{"formula": "Sn3Pt2S8Se2", "sg": "P3m1", "case": "neutral S vacancy (site 4 of 8), 60-atom cell, from the pure elements", "xc": "HSE06+D3(BJ)", "remark": "doubtful: it includes the strain energy of another functional's geometry", "formation energy [eV]": 2.92}
{"formula": "rhombohedral Sc2TeS", "sg": "R3m, rhombohedral", "case": "neutral antisite sulfur on the tellurium sublattice, 28-atom cell, from the pure elements", "xc": "HSE06", "remark": "doubtful: it includes the strain energy of another functional's geometry", "formation energy [eV]": -0.67}
{"formula": "La2Ni3AgSi4", "sg": "P-4m2", "case": "neutral Si vacancy (site 2 of 3), 30-atom cell, from the pure elements", "xc": "SevenNet-l3i5 (machine-learned potential)", "formation energy [eV]": 1.96}
{"formula": "monoclinic Sn5HgSe6", "sg": "C2/m, monoclinic", "case": "neutral tin vacancy (site 3 of 3), 36-atom cell, from the pure elements", "xc": "GGA-PBEsol", "formation energy [eV]": 0.74}
{"formula": "tetragonal Sc3AgIn2", "sg": "P4/mmm, tetragonal", "case": "neutral scandium vacancy (12-fold site), 24-atom cell, from the pure elements", "xc": "SevenNet-0 (machine-learned potential)", "formation energy [eV]": 1.38}
{"formula": "monoclinic LiMgFeO3", "sg": "C2, monoclinic", "case": "neutral magnesium vacancy, 36-atom cell, from the pure elements", "xc": "mBEEF", "remark": "doubtful: it includes the strain energy of another functional's geometry", "formation energy [eV]": 5.91}
{"formula": "tetragonal Mg2AuGaSe4", "sg": "I-42m, tetragonal", "case": "neutral antisite magnesium on the gold sublattice, 32-atom cell, from the pure elements", "xc": "GGA-PBEsol", "formation energy [eV]": -1.38}
{"formula": "rhombohedral TaW4S9Te", "sg": "R3m, rhombohedral", "case": "neutral tungsten vacancy (site 2 of 4), 45-atom cell, from the pure elements", "xc": "r2SCAN+rVV10", "formation energy [eV]": 5.67}